Formula & System & Method & Remark & log10 of the relative uptake rate on W(110) versus Si3N4 at 150 °C \\
\hline
bare W(110) vs. amorphous Si3N4, NH2 and NH densities 4.3 and 4.3 nm⁻² & initial uptake of methoxo(methyl)bis(methylcyclopentadienyl)hafnium after the inhibitor acetylacetone (enol) (100 Pa; a layer with a one-molecule gap in each cell wherever it stays), at 10 Pa precursor & transition-state theory on r2SCAN+rVV10 (no better than guessing on published processes) & this method missed its lab check on sticking probabilities; first steps on ideal surfaces, not a film's selectivity; one patch of a glass that a learned potential made; the slab has a lower form; this approach missed its lab check on selectivity; uptake on W(110) may be too low & 8.5 \\